Relaxed structures from a DFT study of CO2 adsorbed on Si-terminated tetragonal WSi2(112) precovered with 12.9 O per nm²

They can include metastable forms and reference structures, such as a clean host or a free molecule. Learned potentials proposed many of the starting structures, and made any amorphous part.

A slab (CO18Si60W24), relaxed in rev-vdW-DF2 with the first 48 atoms held:
103
Lattice="12.8777 0 0 -3.2607 9.6582 0 0 0 22.5" pbc="T T F"
Si 3.079 3.092 6
Si 9.518 3.092 6
Si -0.154 6.311 6
Si 6.285 6.311 6
Si 3.051 9.531 6
Si 9.49 9.531 6
Si 5.51 2.3 6.67
Si 11.949 2.3 6.67
Si 2.276 5.519 6.67
Si 8.715 5.519 6.67
Si -0.957 8.739 6.67
Si 5.482 8.739 6.67
W 1.479 1.485 7.322
W 7.918 1.485 7.322
W 4.685 4.705 7.322
W 11.124 4.705 7.322
W 1.451 7.924 7.322
W 7.89 7.924 7.322
Si 3.887 0.671 7.973
Si 10.326 0.671 7.973
Si 0.654 3.89 7.973
Si 7.093 3.89 7.973
Si 3.86 7.109 7.973
Si 10.299 7.109 7.973
Si 3.085 3.098 8.643
Si 9.524 3.098 8.643
Si -0.148 6.317 8.643
Si 6.29 6.317 8.643
Si 3.057 9.537 8.643
Si 9.496 9.537 8.643
W 5.493 2.283 9.294
W 11.932 2.283 9.294
W 2.26 5.503 9.294
W 8.699 5.503 9.294
W -0.973 8.722 9.294
W 5.465 8.722 9.294
Si 1.462 1.468 9.946
Si 7.901 1.468 9.946
Si 4.668 4.688 9.946
Si 11.107 4.688 9.946
Si 1.435 7.907 9.946
Si 7.874 7.907 9.946
Si 3.893 0.676 10.616
Si 10.332 0.676 10.616
Si 0.66 3.896 10.616
Si 7.099 3.896 10.616
Si 3.866 7.115 10.616
Si 10.304 7.115 10.616
W 9.515 3.086 11.193
W -0.149 6.316 11.193
W 6.262 6.339 11.23
W 3.058 9.524 11.174
W 3.11 3.105 11.259
W 9.484 9.529 11.316
Si 8.757 5.521 11.929
Si 5.566 2.298 12.015
Si 11.871 2.309 12.024
Si 2.152 5.468 12.025
Si -0.883 8.713 12.033
Si 5.355 8.687 12.152
Si 8.026 1.565 12.543
Si 4.875 4.63 12.452
Si 1.587 7.949 12.534
Si 11.226 4.766 12.594
Si 7.917 7.9 12.638
Si 1.673 1.594 12.768
W 10.283 0.643 13.18
W 4.089 0.661 13.182
W 0.572 3.878 13.221
W 7.212 3.968 13.178
W 3.786 6.958 13.216
W 10.362 7.102 13.163
Si -2.811 9.392 13.977
O 6.15 0.652 14.413
O 11.973 0.622 14.517
O 6.941 5.484 14.466
O 9.304 3.929 14.623
O 3.429 5.816 14.701
O -0.455 7.182 14.728
Si 3.071 8.707 14.915
Si 6.782 2.184 14.99
Si 9.626 2.305 15.024
Si 2.211 4.654 15.013
Si 7.83 6.729 15.014
Si 0.277 8.683 15.015
Si 5.953 8.938 14.981
Si -0.436 2.227 15.056
Si 4.056 2.33 15.09
Si 9.999 5.397 15.105
Si -0.125 5.513 15.093
C 1.35 0.382 15.595
O 3.079 3.439 15.75
O 6.9 7.851 15.768
O 4.508 8.783 15.765
O 8.184 1.979 15.862
O 11.032 2.442 15.936
O 5.459 2.534 15.941
O 1.706 8.451 15.855
O -1.503 5.197 15.965
O 1.207 5.444 16.096
O 8.896 6.128 16.111
O -0.868 9.482 16.143
O 0.792 1.387 16.18

A slab (CO18Si60W24), relaxed in rev-vdW-DF2 with the first 48 atoms held:
103
Lattice="12.8777 0 0 -3.2607 9.6582 0 0 0 22.5" pbc="T T F"
Si 3.079 3.092 6
Si 9.518 3.092 6
Si -0.154 6.311 6
Si 6.285 6.311 6
Si 3.051 9.531 6
Si 9.49 9.531 6
Si 5.51 2.3 6.67
Si 11.949 2.3 6.67
Si 2.276 5.519 6.67
Si 8.715 5.519 6.67
Si -0.957 8.739 6.67
Si 5.482 8.739 6.67
W 1.479 1.485 7.322
W 7.918 1.485 7.322
W 4.685 4.705 7.322
W 11.124 4.705 7.322
W 1.451 7.924 7.322
W 7.89 7.924 7.322
Si 3.887 0.671 7.973
Si 10.326 0.671 7.973
Si 0.654 3.89 7.973
Si 7.093 3.89 7.973
Si 3.86 7.109 7.973
Si 10.299 7.109 7.973
Si 3.085 3.098 8.643
Si 9.524 3.098 8.643
Si -0.148 6.317 8.643
Si 6.29 6.317 8.643
Si 3.057 9.537 8.643
Si 9.496 9.537 8.643
W 5.493 2.283 9.294
W 11.932 2.283 9.294
W 2.26 5.503 9.294
W 8.699 5.503 9.294
W -0.973 8.722 9.294
W 5.465 8.722 9.294
Si 1.462 1.468 9.946
Si 7.901 1.468 9.946
Si 4.668 4.688 9.946
Si 11.107 4.688 9.946
Si 1.435 7.907 9.946
Si 7.874 7.907 9.946
Si 3.893 0.676 10.616
Si 10.332 0.676 10.616
Si 0.66 3.896 10.616
Si 7.099 3.896 10.616
Si 3.866 7.115 10.616
Si 10.304 7.115 10.616
W 9.524 3.104 11.18
W -0.145 6.315 11.207
W 6.287 6.301 11.226
W 3.052 9.535 11.19
W 9.519 9.533 11.222
W 3.071 3.125 11.262
Si 11.878 2.207 11.975
Si 5.515 2.325 12.041
Si 8.695 5.625 12.049
Si 5.406 8.645 12.022
Si 2.211 5.475 12.051
Si -0.983 8.753 12.083
Si 1.629 1.476 12.498
Si 7.976 1.52 12.508
Si 1.53 7.983 12.528
Si 11.204 4.772 12.557
Si 8.069 8.026 12.689
Si 4.845 4.66 12.778
W 10.216 0.663 13.122
W 7.289 3.876 13.112
W 3.987 0.665 13.196
W 0.528 3.826 13.226
W 3.765 7.1 13.192
W 10.419 7.098 13.225
O 9.2 3.763 14.444
O 5.981 0.672 14.456
C 4.478 5.327 14.537
O -0.465 7.022 14.545
Si 5.997 8.652 14.586
O -0.047 2.63 14.675
O 6.842 7.28 14.815
Si 2.861 8.719 14.798
O 3.222 5.792 14.907
Si 11.723 1.401 15.015
Si 9.347 2.152 15.018
Si 6.557 2.271 14.965
Si 9.654 5.34 15.022
Si 6.954 5.597 14.951
Si 0.148 8.593 15.013
Si 3.788 2.301 15.089
Si 1.939 4.615 15.134
Si -0.389 5.423 15.098
Si -2.579 8.715 15.158
O 4.466 8.392 15.269
O 5.342 5.428 15.557
O 12.609 0.217 15.778
O 2.736 3.336 15.803
O 1.608 8.356 15.831
O 7.912 1.915 15.854
O 5.198 2.561 15.9
O 11.062 5.13 15.895
O 8.286 5.578 15.969
O -1.16 8.948 15.99
O 10.627 2.082 16.085
O 0.887 5.338 16.185

A slab (CO18Si60W24), relaxed in rev-vdW-DF2 with the first 48 atoms held:
103
Lattice="12.8777 0 0 -3.2607 9.6582 0 0 0 22.5" pbc="T T F"
Si 3.079 3.092 6
Si 9.518 3.092 6
Si -0.154 6.311 6
Si 6.285 6.311 6
Si 3.051 9.531 6
Si 9.49 9.531 6
Si 5.51 2.3 6.67
Si 11.949 2.3 6.67
Si 2.276 5.519 6.67
Si 8.715 5.519 6.67
Si -0.957 8.739 6.67
Si 5.482 8.739 6.67
W 1.479 1.485 7.322
W 7.918 1.485 7.322
W 4.685 4.705 7.322
W 11.124 4.705 7.322
W 1.451 7.924 7.322
W 7.89 7.924 7.322
Si 3.887 0.671 7.973
Si 10.326 0.671 7.973
Si 0.654 3.89 7.973
Si 7.093 3.89 7.973
Si 3.86 7.109 7.973
Si 10.299 7.109 7.973
Si 3.085 3.098 8.643
Si 9.524 3.098 8.643
Si -0.148 6.317 8.643
Si 6.29 6.317 8.643
Si 3.057 9.537 8.643
Si 9.496 9.537 8.643
W 5.493 2.283 9.294
W 11.932 2.283 9.294
W 2.26 5.503 9.294
W 8.699 5.503 9.294
W -0.973 8.722 9.294
W 5.465 8.722 9.294
Si 1.462 1.468 9.946
Si 7.901 1.468 9.946
Si 4.668 4.688 9.946
Si 11.107 4.688 9.946
Si 1.435 7.907 9.946
Si 7.874 7.907 9.946
Si 3.893 0.676 10.616
Si 10.332 0.676 10.616
Si 0.66 3.896 10.616
Si 7.099 3.896 10.616
Si 3.866 7.115 10.616
Si 10.304 7.115 10.616
W 9.503 3.092 11.214
W -0.133 6.29 11.196
W 6.274 6.347 11.209
W 3.056 9.534 11.188
W 3.096 3.115 11.301
W 9.477 9.507 11.305
Si 8.749 5.491 11.933
Si 5.54 2.299 12.006
Si 2.185 5.498 12.04
Si -0.858 8.643 11.994
Si 11.843 2.318 12.07
Si 5.343 8.705 12.151
Si 1.512 1.489 12.526
Si 8.005 1.565 12.542
Si 4.825 4.708 12.491
Si 1.588 7.978 12.545
Si 7.782 7.976 12.543
Si -1.601 4.748 12.607
W 3.956 0.662 13.141
W 10.266 0.677 13.193
W 7.136 3.971 13.211
W 3.784 7.05 13.235
W 10.412 7.075 13.178
W 0.692 3.82 13.284
Si -2.72 9.413 13.959
O 8.37 7.404 14.056
Si 2.917 2.665 14.156
O 12.012 0.578 14.517
O 5.864 0.814 14.672
O 9.317 3.929 14.68
O 6.759 5.342 14.655
O -0.466 7.109 14.707
Si 6.845 2.176 14.866
O 3.398 6.111 14.868
Si 2.948 8.802 14.945
Si 9.641 2.306 15.05
Si 0.2 8.646 15.005
Si 5.844 8.91 15.007
Si -0.428 2.175 15.092
Si 2.309 4.872 15.114
Si -0.118 5.456 15.146
Si 10.005 5.397 15.151
Si 7.573 6.566 15.276
O 3.316 3.592 15.512
C 1.362 0.368 15.63
O 8.169 1.954 15.85
O 4.379 8.91 15.783
O 6.612 7.732 15.887
O 1.609 8.421 15.866
O 11.047 2.406 15.972
O -1.499 5.164 16.02
O 0.79 1.358 16.23
O 1.187 5.438 16.198
O 8.851 6.07 16.16
O -0.9 9.416 16.192

A slab (CO18Si60W24), relaxed in rev-vdW-DF2 with the first 48 atoms held:
103
Lattice="12.8777 0 0 -3.2607 9.6582 0 0 0 22.5" pbc="T T F"
Si 3.079 3.092 6
Si 9.518 3.092 6
Si -0.154 6.311 6
Si 6.285 6.311 6
Si 3.051 9.531 6
Si 9.49 9.531 6
Si 5.51 2.3 6.67
Si 11.949 2.3 6.67
Si 2.276 5.519 6.67
Si 8.715 5.519 6.67
Si -0.957 8.739 6.67
Si 5.482 8.739 6.67
W 1.479 1.485 7.322
W 7.918 1.485 7.322
W 4.685 4.705 7.322
W 11.124 4.705 7.322
W 1.451 7.924 7.322
W 7.89 7.924 7.322
Si 3.887 0.671 7.973
Si 10.326 0.671 7.973
Si 0.654 3.89 7.973
Si 7.093 3.89 7.973
Si 3.86 7.109 7.973
Si 10.299 7.109 7.973
Si 3.085 3.098 8.643
Si 9.524 3.098 8.643
Si -0.148 6.317 8.643
Si 6.29 6.317 8.643
Si 3.057 9.537 8.643
Si 9.496 9.537 8.643
W 5.493 2.283 9.294
W 11.932 2.283 9.294
W 2.26 5.503 9.294
W 8.699 5.503 9.294
W -0.973 8.722 9.294
W 5.465 8.722 9.294
Si 1.462 1.468 9.946
Si 7.901 1.468 9.946
Si 4.668 4.688 9.946
Si 11.107 4.688 9.946
Si 1.435 7.907 9.946
Si 7.874 7.907 9.946
Si 3.893 0.676 10.616
Si 10.332 0.676 10.616
Si 0.66 3.896 10.616
Si 7.099 3.896 10.616
Si 3.866 7.115 10.616
Si 10.304 7.115 10.616
W 9.515 3.1 11.179
W -0.145 6.326 11.235
W 6.283 6.319 11.17
W 3.051 9.523 11.188
W 9.516 9.532 11.23
W 3.085 3.082 11.266
Si 8.664 5.562 11.99
Si -0.882 8.731 11.952
Si 5.41 8.74 11.977
Si 5.474 2.278 12.084
Si 11.869 2.274 12.064
Si 2.232 5.492 12.201
Si 8.003 1.511 12.524
Si 7.939 7.992 12.543
Si 4.864 4.688 12.563
Si 11.157 4.854 12.586
Si 1.554 1.596 12.661
Si 1.689 7.928 12.667
W 10.275 0.643 13.128
W 7.202 3.848 13.124
W 0.501 3.934 13.237
W 10.269 7.219 13.15
W 4.019 0.575 13.3
W 4.067 7.03 13.25
O 9.136 3.893 14.423
O 6.133 7.12 14.38
O 6.203 0.601 14.48
O -2.45 8.475 14.575
Si 5.892 8.756 14.661
Si 9.517 2.281 14.902
Si -0.436 2.406 14.932
Si 9.448 5.497 14.922
Si 6.612 5.55 14.874
Si 1.608 0.178 15.03
Si 6.714 2.193 15.002
C 4.026 5.835 15.072
O -0.013 6.981 15.111
Si 3.334 8.689 15.056
Si 3.955 2.134 15.244
Si -0.445 5.392 15.253
Si 0.566 8.504 15.303
Si 1.799 4.22 15.382
O 0.41 1.163 15.615
O 2.897 5.5 15.637
O 10.988 2.413 15.73
O 8.145 2.033 15.849
O 5.087 5.43 15.765
O 10.845 5.411 15.824
O 8.018 5.851 15.753
O 4.775 8.905 15.889
O 5.372 2.464 15.996
O 2.766 2.973 15.958
O 2.037 8.418 16.061
O -0.606 9.328 16.219
O 0.565 4.69 16.426

A slab (O16Si60W24), relaxed in rev-vdW-DF2 with the first 48 atoms held:
100
Lattice="12.8777 0 0 -3.2607 9.6582 0 0 0 22.5" pbc="T T F"
Si 3.079 3.092 6
Si 9.518 3.092 6
Si -0.154 6.311 6
Si 6.285 6.311 6
Si 3.051 9.531 6
Si 9.49 9.531 6
Si 5.51 2.3 6.67
Si 11.949 2.3 6.67
Si 2.276 5.519 6.67
Si 8.715 5.519 6.67
Si -0.957 8.739 6.67
Si 5.482 8.739 6.67
W 1.479 1.485 7.322
W 7.918 1.485 7.322
W 4.685 4.705 7.322
W 11.124 4.705 7.322
W 1.451 7.924 7.322
W 7.89 7.924 7.322
Si 3.887 0.671 7.973
Si 10.326 0.671 7.973
Si 0.654 3.89 7.973
Si 7.093 3.89 7.973
Si 3.86 7.109 7.973
Si 10.299 7.109 7.973
Si 3.085 3.098 8.643
Si 9.524 3.098 8.643
Si -0.148 6.317 8.643
Si 6.29 6.317 8.643
Si 3.057 9.537 8.643
Si 9.496 9.537 8.643
W 5.493 2.283 9.294
W 11.932 2.283 9.294
W 2.26 5.503 9.294
W 8.699 5.503 9.294
W -0.973 8.722 9.294
W 5.465 8.722 9.294
Si 1.462 1.468 9.946
Si 7.901 1.468 9.946
Si 4.668 4.688 9.946
Si 11.107 4.688 9.946
Si 1.435 7.907 9.946
Si 7.874 7.907 9.946
Si 3.893 0.676 10.616
Si 10.332 0.676 10.616
Si 0.66 3.896 10.616
Si 7.099 3.896 10.616
Si 3.866 7.115 10.616
Si 10.304 7.115 10.616
W 9.52 3.088 11.188
W -0.148 6.328 11.224
W 6.301 6.314 11.2
W 3.048 9.529 11.191
W 9.504 9.535 11.22
W 3.072 3.081 11.26
Si -0.889 8.745 11.949
Si 8.702 5.544 11.973
Si 5.409 8.706 11.989
Si 11.864 2.234 12.1
Si 5.455 2.31 12.065
Si 2.233 5.487 12.177
Si 8.018 1.502 12.538
Si 7.948 7.982 12.536
Si 4.805 4.742 12.578
Si 11.171 4.829 12.561
Si 1.623 7.957 12.632
Si 1.543 1.592 12.662
W 7.199 3.863 13.119
W 10.307 7.205 13.112
W 10.267 0.615 13.2
W 0.504 3.927 13.211
W 3.976 7.108 13.181
W 3.996 0.626 13.3
O 6.117 0.648 14.494
O 9.103 3.903 14.459
O -2.519 8.47 14.549
Si 6.845 5.716 14.609
Si 12.126 2.152 14.699
O 5.71 6.951 14.721
Si 5.82 8.711 14.743
Si 9.58 5.493 14.858
Si 1.497 0.178 15.022
Si 6.699 2.22 14.991
Si 9.497 2.287 14.977
O -0.053 7.034 15.021
Si 3.235 8.731 15.058
Si 3.962 2.258 15.201
Si -0.399 5.434 15.211
Si 1.544 3.928 15.342
Si 0.49 8.567 15.279
O 0.343 1.204 15.582
O 8.151 6.086 15.563
O 10.921 2.529 15.822
O 10.914 5.407 15.829
O 8.095 2.054 15.878
O 4.653 8.959 15.914
O 5.37 2.587 15.965
O 2.869 3.209 15.99
O 1.942 8.448 16.069
O -0.699 9.347 16.198
O 0.678 4.827 16.413
